Calculated properties

Task: estimate the r2SCAN+rVV10 result for Li4MgSb2 (R3m).
Answer: shear modulus G 28 GPa and elastic modulus 68 GPa

Task: estimate the r²SCAN result for the (110) face of Ir7In (Fm-3m).
Answer: work function 4.76 eV

Q: What does r²SCAN give for the (100) face of AgTe3 (Im-3m)?
A: The r2SCAN molecular adsorption energy of H2O is -0.28 eV.

Task: estimate the r2SCAN, against HSE06's band edges result for the point defect N_i in Cu2BeSnSe4 (I-4).
Answer: donor level below the CBM 0.77 eV, acceptor ionization energy ΔEA from the valence band edge 0.77 eV and distance of the deepest charge transition level from the closer band edge 0.43 eV

Q: What does r²SCAN give for LiPd2Bi2 (Immm)?
A: The cell volume per atom is 20.0 Å^3/atom.

Task: estimate the r²SCAN result for Pt5ZnSi (P4/mmm).
Answer: theoretical density 16.73 g/cm³, formation energy with respect to competing phases 23 meV atom⁻¹, atomization energy per atom 5.46 eV per atom and electronic density of states at the Fermi level N(EF) 0.60 per eV per atom

Task: estimate the the study of a defect (r2SCAN, against HSE06's band edges) result for the point defect Sn_Bi in Ba2ErBiO6 (C2/m).
Answer: defect formation energy at mid-gap under the most favorable growth conditions 0.08 eV

Task: estimate the r²SCAN result for the (132) surface of Mg2CdS3 (Fdd2).
Answer: surface energy per unit area 0.61 J m⁻²

Task: estimate the GGA-PBEsol result for Mo2NiB2 (Immm).
Answer: theoretical density 8.96 g/cm³, formation energy with respect to competing phases -23 meV atom⁻¹ and electronic density of states at the Fermi level N(EF) 0.37 per eV per atom
Measurements on it find a density of 8.4 g/cm³.

Task: estimate the HSE result for ScAl7N8 (Cm).
Answer: calculated electronic band gap 5.36 eV

Q: What does HSE give for Ba5Yb8Zn4O21 (I4/m) (remark: the magnetic order is undecided)?
A: The highest magnetic moment on any atom is 0.98 μ_B, the Js is 0.00 T and the energy by which FM order is favored over the best competing order is 0.0 meV per magnetic atom.

Task: estimate the HSE result for PtHf12Sn3O32 (C2).
Answer: calculated electronic band gap 4.21 eV